Within r²SCAN, a Ga atom (neighbours O at 1.89, 1.90 and 1.91 Å; nearest metal Zn at 2.99 Å; 1.64 Å from the defect) with the most spin in its sphere at an O vacancy (charge +1; the missing O was bonded to 1 In, 1 Ga and 2 Zn; nearest metals Ga at 1.6 Å, Zn at 1.9 Å, Zn at 2.3 Å, In at 2.7 Å and Ga at 3.5 Å) in amorphous InGaZnO_x (In/Ga/Zn molar ratio 1/3/2) (remark: not checked against measurements; a learned potential made the glass; this method's Ga and In couplings were 30 to 70% too small in two measured radicals; the isotropic part lacks core polarization; this form is never the stable one in HSE06) is found to have an isotropic component of the ⁶⁹Ga hyperfine coupling tensor of 2740 MHz, a ⁶⁹Ga principal hyperfine coupling (smallest in magnitude) of 2664 MHz, a principal ⁶⁹Ga hyperfine coupling constant of intermediate magnitude of 2667 MHz and a principal ⁶⁹Ga HFCC (largest in magnitude) of 2890 MHz. wurtzite AlN with 8.33% Sc on the cation sublattice (fully relaxed, single Al44Sc4N48 SQS) was studied in HSE06 (remark: the same calculation in r2SCAN+rVV10 missed its lab check), where its ε_∞,⊥ equals 4.29 and its high-frequency relative permittivity ε_∞ along c equals 4.48. *CH3C(O)CH2O → *CH2C(O)CH2O + *H over Cu(111) was studied in harmonic transition-state theory on optB88-vdW//rev-vdW-DF2 (remark: the same calculation in rev-vdW-DF2 missed its lab check on barriers), where its log10 of the rate constant of the forward reaction in s⁻¹ at 200 °C equals 0.8, its log10 of the rate constant of the forward reaction in s⁻¹ at 300 °C equals 2.7, its log10 of the rate constant of the forward reaction in s⁻¹ at 400 °C equals 4.1 and its log10 of the backward rate constant in site⁻¹ s⁻¹ at 300 °C and unit coverages equals 7.7. the dissociation of an isolated InHCl molecule into InCl and H⁻ upon capture of a free electron was studied in ωB97M-V//ωB97X-D3(BJ) (remark: not checked against measurements), where its thermochemical threshold at 0 K equals 0.05 eV. Within r²SCAN-D4//ωB97X-D3(BJ), the gas-phase dissociative electron attachment e⁻ + GeH3(OSiMe3) → GeH3 + OSiMe3⁻ (remark: not checked against measurements) is found to have a thermochemical threshold at 0 K of 1.40 eV. Within r²SCAN+rVV10, BH3(ads) on a-HfO2, OH site density 6.7 /nm² (molecularly adsorbed at 0.84 per nm²) (remark: not checked against measurements; one small patch, and a learned potential made the glass) is found to have an adsorption energy with respect to 1/2 B2H6(g) of -0.88 eV. a-InGaZnO4 (cooled at 3 K/ps) with interstitial H (168-atom model no. 3) was studied in HISS (remark: a learned potential made the glass; not checked against measurements), where its E_CBM − ε(+1/-1) for the lowest-energy site at each q (hydride only at q = -1) equals -0.51 eV and its energy of the conduction band minimum relative to the (+1/-1) transition level, between each charge state's most favourable site equals -0.19 eV. the dissociation of an isolated TaOCl2 molecule into TaCl2 and O⁻ upon capture of a free electron was studied in CCSD(T)//ωB97X-D3(BJ) (remark: not checked against measurements; a ground state's spin is unsure), where its thermochemical threshold at 0 K equals 6.74 eV. Within r²SCAN+rVV10, a single Ir adatom at an A-type step on Ir(111) with Ta in every other edge site (remark: the added element's arrangement is assumed) is found to have a step-foot site energy referenced to the terrace of -1.928 eV. An unsupported 1.85-nm-thick nanosheet with (010) faces, made of TiSi2 (titanium disilicide) in Fddd (thickness of 27 atomic layers, both outermost layers Si, each 0.72 Å from the subsurface Ti layer as cut, lattice parameters ordered a < b < c) was studied in PBEsol on rescaled r²SCAN geometries, where its N(E_F) equals 0.461 states/(eV atom). Within ωB97X-D3(BJ), gaseous InMe(NMe2)2⁻ (doublet, anion of: bis(dimethylamido)(methyl)indium) is found to have a Hirshfeld atomic charge of In of 0.23 e, a Hirshfeld charge of the methyl ligand of -0.32 e, a net Hirshfeld charge of each dimethylamido group of -0.46 e, a Hirshfeld N_α − N_β for the In atom of 0.66, a methyl Hirshfeld spin population of 0.11 and a spin population per NMe2 group (Hirshfeld) of 0.12. a single Cu adatom on monolayer MoS2 under 3% of biaxial tension was studied in transition-state theory on PBEsol with r²SCAN+rVV10's prefactor (remark: the same calculation in r2SCAN+rVV10 missed its lab check on barriers), where its surface-diffusion hop rate per path, lowest-barrier direction, 25 °C equals 1.4e+06 s⁻¹, its surface-diffusion hop rate per path, lowest-barrier direction, 100 °C equals 2.8e+07 s⁻¹, its surface-diffusion hop rate per path, lowest-barrier direction, 250 °C equals 8.2e+08 s⁻¹ and its surface-diffusion hop rate per path, lowest-barrier direction, 400 °C equals 5.3e+09 s⁻¹.